First-principles data

PBEsol ΔSCF on r2SCAN+rVV10 geometries predicts that a surface Hf atom (bonded to 6 O, and to Cl of the adsorbate; 1.9 Å below the adsorbate-free surface's top heavy atom; one of 2 alike) beside reacted Si2Cl6 (split into Cl4Si2 (on O) and 2 × Cl (on Hf)) on hydroxyl-terminated monoclinic HfO2 (-111) (terminal OH: 2.3 nm⁻², bridging OH: 2.3 nm⁻², H2O: 2.3 nm⁻²) (surface coverage 0.76 nm⁻²) (remark: its lab check passed, but had no case like this; its calibration, in a metal, may not carry over; other products may be lower; less sure for a transition metal in a compound) has a Hf 4f7/2 binding energy (referenced to the vacuum level of the adsorbate-free surface, calibrated to one measured line) of 20.59 eV.